| Compound | Space group | Case | Theory | Result | expt. |
|---|---|---|---|---|---|
| Ba2NbO4 | I4/mmm | - | r²SCAN | width of the transparency window above the lowest plasmon 2.44 eV; width of the hyperbolic energy window 0.38 eV; CIELAB chroma 13; CIE 1976 lightness (L*) 31; CIELAB a* -1; b* component in CIE L*a*b* color space -13 | - |
| Li3Mn5Ni5Ge5 | Pmmn | - | r²SCAN | net spin moment 0.00 μB per atom | - |
| Li2PbNiO4 | P4122 | element: Li | harmonic phonons (r2SCAN+U, with PBEsol+U's Born charges) | RMS displacement of Li along one axis at 0 K (r2SCAN+U) 0.1022 Å; RMS displacement of Li along one axis at 298 K (r2SCAN+U) 0.174 Å | - |
| Al2SnS4 | I4 | - | r²SCAN | ΔE_f -1.00 eV per atom | - |
| W6O15N | Pmma | - | r²SCAN | ΔE_f -2.13 eV per atom | - |
| Ti4NbN5 | I4/m | - | r2SCAN with the coupling to phonons | linear specific heat coefficient at the r2SCAN level 15.59 mJ/(mol K²) | - |
| CaNiGe2 | Cmcm | - | r²SCAN | mean atomic volume 18.2 Å³/atom | - |
| HgZn3O4 | Pmn21 | - | r²SCAN | lattice thermal conductivity along the a axis at 300 K from the Boltzmann transport equation with r2SCAN 4.65 W m-1 K-1; κ_ph(300 K) parallel to b from the Peierls–Boltzmann equation at the r²SCAN level 3.48 W m-1 K-1; κ_L along c at 300 K (r2SCAN-BTE) 5.41 W m-1 K-1; thermal-conductivity-weighted median phonon mean free path at 300 K from r2SCAN BTE calculations 13.1 nm; directionally averaged lattice thermal conductivity κ_l at 300 K for a monoisotopic composition (Peierls–Boltzmann equation, r2SCAN) 4.64 W m-1 K-1; Γ_4ph/Γ_total of heat-carrying phonons at 300 K (r2SCAN, BTE) 20.0 % | - |
| RbSc2F7 | Cmmm | - | Boltzmann equation in r2SCAN | fraction of the phonon thermal conductivity carried by interband tunneling at 300 K (r2SCAN BTE) 23.35 %; lattice thermal conductivity anisotropy ratio κ_max/κ_min at 300 K (BTE, r2SCAN) 1.94; lowest principal lattice thermal conductivity at 300 K from the phonon Boltzmann equation with r2SCAN force constants 1.75 W m-1 K-1; r2SCAN BTE mode-averaged phonon linewidth normalized by frequency at 300 K 7.13 %; r2SCAN BTE lattice thermal conductivity at 300 K, averaged over x, y and z 2.74 W m-1 K-1; r2SCAN orientationally averaged lattice thermal conductivity κ_lat for 20 nm grains at 300 K 2.4 W m-1 K-1 | - |
| VW6O12 | R-3 | - | r²SCAN | density 9.13 g cm⁻³; formation energy ΔE_cp relative to the most competing phases 45 meV/atom; cohesive energy per atom 6.61 eV per atom | - |
| Gd2CuO4 | I4/mmm | - | HSE06, on the structure from r2SCAN+U, of the electrons alone, at long wavelengths | birefringence magnitude 0.268; refractive index 2.166 | - |
| Ni4V2O9 | P-3c1 | - | r2SCAN+U | net spin moment 0.00 μB per atom | - |
| orthorhombic GdAlO3 | - | - | r²SCAN | density 7.44 g cm⁻³; formation energy ΔE_cp relative to the most competing phases -19 meV/atom; cohesive energy per atom 6.81 eV per atom | density 7.4 g/cm³ (perovskite, theoretical full density) |
| Rb4Zn6Ga4SnSb12 | I-43m | temperature: 300 | Boltzmann equation in r2SCAN | r2SCAN BTE lattice thermal conductivity at 300 K, averaged over x, y and z 2.12 W m-1 K-1; lowest principal lattice thermal conductivity at 300 K from the phonon Boltzmann equation with r2SCAN force constants 2.12 W m-1 K-1; lattice thermal conductivity anisotropy ratio κ_max/κ_min at 300 K (BTE, r2SCAN) 1.00; r2SCAN BTE mode-averaged phonon linewidth normalized by frequency at 300 K 1.28 %; fraction of the phonon thermal conductivity carried by interband tunneling at 300 K (r2SCAN BTE) 7.95 % | - |
| CuCdBeAlTe4 | I-4 | temperature: 300 | Boltzmann equation in r2SCAN+rVV10 | average lattice thermal conductivity at 300 K (r2SCAN+rVV10) 7.5 W m-1 K-1; lowest principal lattice thermal conductivity at 300 K from the phonon Boltzmann equation with r2SCAN force constants 7.07 W m-1 K-1; lattice thermal conductivity anisotropy ratio κ_max/κ_min at 300 K (BTE, r2SCAN) 1.10; r2SCAN BTE mode-averaged phonon linewidth normalized by frequency at 300 K 0.99 %; fraction of the phonon thermal conductivity carried by interband tunneling at 300 K (r2SCAN BTE) 0.73 % | - |
| Sc3B4Se | R-3m | - | GGA-PBEsol | net spin moment 0.00 μB per atom | - |